rhombohedral Mo2Cr3Fe [R-3m] by r²SCAN → a-axis length 4.693 Å, unit-cell parameter c 11.88 Å, D_calc 8.876 g/cc, average nearest-neighbour interatomic distance 2.492 Å, shortest Mo–X distance (X in the first shell) 2.757 Å, maximum first-shell Mo–neighbour separation r_max 2.942 Å
ullmannite-type IrSbSe [P213] by r²SCAN → a-axis length 6.229 Å, D_calc 10.80 g/cc, average nearest-neighbour interatomic distance 2.582 Å, average distance between Sb and its 4 nearest neighbours 2.615 Å [expt.: a = 6.184 Å (pyrite type, 298 K, ordered), density = 11.04 g/cm³ (pyrite type, 298 K, ordered, X-ray density)]
OsRuFe2P8 [C2/m], +1% uniaxial strain along [001] by HSE06 → a-axis length 10.02 Å, unit cell dimension b 5.597 Å, unit-cell parameter c 7.682 Å, D_calc 6.661 g/cc, average nearest-neighbour interatomic distance 2.255 Å, shortest Fe–X distance (X in the first shell) 2.253 Å
rhombohedral HfCoNiSi3 [R3m] by r²SCAN → a-axis length 3.864 Å, unit-cell parameter c 20.09 Å, D_calc 7.296 g/cc, average nearest-neighbour interatomic distance 2.345 Å, shortest Co–X distance (X in the first shell) 2.333 Å, maximum first-shell Co–neighbour separation r_max 2.553 Å